Crystal; Space group; System; Theory; Remark; Isotropic component of the ¹H hyperfine tensor [MHz]; ¹H dipolar hyperfine coupling T (A∥ = a_iso + 2T) [MHz]; Site spin magnetisation (Voronoi-cell integration) [electrons]
monoclinic ZrO2; P21/c, #14; hydrogen–yttrium defect pair (H(i)–Y(Zr)), charge +1, spin 1/2, about C1 symmetry, nucleus: H with 1 O at 0.98 Å and 1 Zr at 2.35 Å, part of the defect, 2.93 Å from the atom with the most spin; r2SCAN on HSE06 geometries; a lower, rearranged state exists; -0.46; 1.77; 0.000